Computed values

When the band of the O-H stretch of weakly hydrogen-bonded OH bonded to Si (the lower in wavenumber of 2 such; one mode per cell) at the reacting site before the step O-H* + GaMe3 → O-GaMe2* + CH4 on SiO₂(101) (α-cristobalite, 4.9 single silanols/nm²) (1.6 nm² cell) is calculated with r²SCAN+rVV10 (remark: such values missed their lab check in r2SCAN+rVV10; rough for a hydrogen-bonded group), the anharmonic wavenumber ν̃_anh (Morse approximation) is 3500 cm⁻¹.